First-principles data

1. amorphous InGaZnO4 of low density (5.53 g/cm³), Ga atom (bonded to 4 O at 1.83 to 1.88 Å), defect-free, quenched sample 7: LAK on r2SCAN geometries (remark: such values missed their lab check; a learned potential made the glass) ⁷¹Ga quadrupole coupling constant (C_Q) 18.0 MHz